DFT results

formula; symmetry; case; measured; functional; remark; result
La6Ge3S14; P3; -; -; r2SCAN; -; enthalpy of formation -1.81 eV/atom
buetschliite (K2Ca(CO3)2); -; -; -; r2SCAN; -; "temperature coefficient of the valence band edge at 300 K (fixed lattice) 0.50 meV/K; VBM ZPR (fixed lattice) 359 meV; valence band edge shift at 300 K (fixed lattice) 441 meV"
Sr3Si2B6O16; P-1; at 600 K; -; r2SCAN; -; "50% thermal conductivity accumulation frequency at 100 nm grain size 81 1/cm; 90% thermal conductivity accumulation frequency at 100 nm grain size 506 1/cm"
EuCuSeF; P4/nmm; -; -; r2SCAN; -; "shortest Eu–F bond length 2.48 Å; shortest Cu–Se bond length 2.51 Å"
beta-MgCl2; P-3m1, No. 164; calculated at 600 K; -; r²SCAN+rVV10; -; "lattice thermal conductivity 3.5 W/(m K); lattice thermal conductivity κ_pure of isotopically pure material 3.5 W/(m K); lattice thermal conductivity at a grain size of 100 nm 3.0 W/(m K); lattice component of thermal diffusivity 1.9 mm²/s; isochoric heat capacity per unit volume 1.83 MJ/(m³ K); heat-capacity-weighted anharmonic phonon linewidth as a percentage of frequency 5.2"
MoO2F2; Cmcm; at 300 K; -; r²SCAN+rVV10; -; "median mean free path (MFP) of heat-conducting phonons 6.0 nm; thermal-conductivity-weighted median phonon group velocity 2.6 km/s; median relaxation time τ of the heat carriers 1.6 ps"
orthorhombic MgTa2O6; Pmn2_1, No. 31; -; -; r2SCAN; signs depend on the cell's orientation; "piezoelectric constant e15 -2.26 C/m2; piezoelectric constant e24 -4.27 C/m2; piezoelectric constant e31 0.16 C/m2; piezoelectric constant e32 -0.24 C/m2; piezoelectric constant e33 0.09 C/m2"
YSb3S6; P21/m; electrons; -; r²SCAN + SOC; The undoped crystal's own electrons and holes change the coefficient by 10 μV/K or more up to 10¹⁸ per cm³ at 900 K, and the second set's often at heavier doping and lower temperature too. Those values hang on the gap, and on giving electrons and holes the same relaxation time. r2SCAN usually makes a gap too narrow. HSE06 gives these bands a gap of 1.49 eV; "Seebeck coefficient S at T = 600 K and doping concentration 1e+18 cm⁻³ -554 μV K⁻¹; Seebeck coefficient S at T = 600 K and doping concentration 1e+19 cm⁻³ -356 μV K⁻¹; Seebeck coefficient S at T = 600 K and doping concentration 1e+20 cm⁻³ -161 μV K⁻¹; Seebeck coefficient S at T = 600 K and doping concentration 1e+21 cm⁻³ -36 μV K⁻¹"
K2NdP5O15; Cc; -; -; r2SCAN; signs depend on the cell's orientation; "r53 0.12 pm/V; r31 -0.07 pm/V; r42 0.03 pm/V; r21 0.00 pm/V"
cubic Lu3SnC; Pm-3m, No. 221; -; -; r2SCAN; -; "unscreened plasma energy ħω_pl 3.4 eV; root-mean-square Fermi velocity 0.48 ×10⁶ m/s; logarithmic average phonon frequency ω_log 14 meV; coupling-weighted RMS phonon energy 24 meV; λ⟨(ħω)²⟩ 160 meV²; λ-weighted median phonon energy 13 meV"
triclinic Ca2Cr2O7; P-1, No. 2; -; -; r²SCAN+U; -; "Ca rms displacement from equilibrium along a, ⟨u_a²⟩^(1/2), at 298 K 0.096 Å; RMS atomic displacement (Ca, b axis, 298 K) 0.108 Å; square root of the c-axis mean-square displacement (MSD) of Ca at 298 K 0.102 Å; Cr rms displacement from equilibrium along a, ⟨u_a²⟩^(1/2), at 298 K 0.072 Å; RMS atomic displacement (Cr, b axis, 298 K) 0.077 Å; square root of the c-axis mean-square displacement (MSD) of Cr at 298 K 0.077 Å"
rhombohedral MnSO3; R-3, No. 148; calculated at 600 K; -; r²SCAN+U; -; "third-order force as a percentage of the second-order force for classical thermal displacements 20; four-phonon scattering as a percentage of all scattering of heat-carrying phonons 14; 100 × κ_C/(κ_P + κ_C) 42"
LaSe2; P21/c; holes; -; HSE06 + SOC; -; "Seebeck coefficient S at T = 300 K and doping concentration 1e+18 cm⁻³ 562 μV K⁻¹; Seebeck coefficient S at T = 300 K and doping concentration 1e+19 cm⁻³ 364 μV K⁻¹; Seebeck coefficient S at T = 300 K and doping concentration 1e+20 cm⁻³ 170 μV K⁻¹; Seebeck coefficient S at T = 300 K and doping concentration 1e+21 cm⁻³ 23 μV K⁻¹"
orthorhombic BiCrO3; Pnma, No. 62; -; BiCrO3 (perovskite, C2/c): density 8.715 g/cm³ (from unit-cell volume); r²SCAN+U; -; "distance to the convex hull 20 meV/atom; crystal density 8.80 g/cm³; formation energy with SOC -1.754 eV/atom"
monoclinic Ag2PbO2; C2/c, No. 15; holes; -; HSE06 + SOC; -; "Seebeck coefficient S at T = 600 K and doping concentration 1e+18 cm⁻³ 710 μV K⁻¹; Seebeck coefficient S at T = 600 K and doping concentration 1e+19 cm⁻³ 511 μV K⁻¹; Seebeck coefficient S at T = 600 K and doping concentration 1e+20 cm⁻³ 314 μV K⁻¹; Seebeck coefficient S at T = 600 K and doping concentration 1e+21 cm⁻³ 129 μV K⁻¹"
rhombohedral SrCeN2; R-3m, No. 166; -; -; HSE06; -; "ε_inf 7.23; refr. index 2.69; birefringence 0.316; below-bandgap Fresnel reflectance 0.210; electronic polarisability 11.1 Å³ per formula unit"
cubic Mn2Co21B6; Fm-3m, No. 225; Co 2p core level, reference: CoTe2, in space group 164; -; r2SCAN; -; "E_B referred to the Fermi level 778.28 eV; core-level shift (CLS) 0.22 eV; initial-state contribution to the binding energy shift 0.75 eV; final-state contribution to the core-level shift -0.52 eV"
cubic CdPo; F-43m, No. 216; -; -; HSE06 + SOC; -; "intrinsic S at 300 K -61 μV K⁻¹; intrinsic S at 600 K -54 μV K⁻¹; intrinsic S at 900 K -49 μV K⁻¹"
tetragonal RbLiZn2O3; P4_2/mnm, No. 136; calculated at 300 K; -; r2SCAN; -; "50% thermal conductivity accumulation frequency at 100 nm grain size 70 1/cm; 90% thermal conductivity accumulation frequency at 100 nm grain size 164 1/cm"
tetragonal ordered Cd0.5Zn0.5SiAs2; I-4, No. 82; holes; -; r²SCAN + SOC; -; "Seebeck coefficient S at T = 300 K and doping concentration 1e+18 cm⁻³ 432 μV K⁻¹; Seebeck coefficient S at T = 300 K and doping concentration 1e+19 cm⁻³ 254 μV K⁻¹; Seebeck coefficient S at T = 300 K and doping concentration 1e+20 cm⁻³ 125 μV K⁻¹; Seebeck coefficient S at T = 300 K and doping concentration 1e+21 cm⁻³ 50 μV K⁻¹"
rutile-type VF2; -; calculated at 600 K; -; r²SCAN+U; -; "third-order force as a percentage of the second-order force for classical thermal displacements 29; four-phonon scattering as a percentage of all scattering of heat-carrying phonons 22; 100 × κ_C/(κ_P + κ_C) 6"
tetragonal Ra3In2O5Cl2; I4/mmm, No. 139; -; -; r2SCAN; -; "phonon contribution to the Helmholtz free energy (T = 50 K) 38 meV/atom; phonon contribution to the Helmholtz free energy (T = 100 K) 34 meV/atom; phonon contribution to the Helmholtz free energy (T = 200 K) 15 meV/atom; phonon contribution to the Helmholtz free energy (T = 298 K) -14 meV/atom; phonon contribution to the Helmholtz free energy (T = 600 K) -143 meV/atom; phonon contribution to the Helmholtz free energy (T = 1000 K) -373 meV/atom"
cubic ordered BaZr0.5Ti0.5O3; Fm-3m, No. 225; -; -; r2SCAN; -; "hole Fröhlich mass 1.9 mₑ; electron effective mass in the Fröhlich model 0.87 mₑ"
orthorhombic KNaSe; Pnma, No. 62; electrons; -; HSE06 + SOC; -; "maximum S²σ/τ at 300 K 2.1 ×10¹⁰ W/(m K² s); maximum S²σ/τ at 600 K 5.7 ×10¹⁰ W/(m K² s); maximum S²σ/τ at 900 K 10 ×10¹⁰ W/(m K² s)"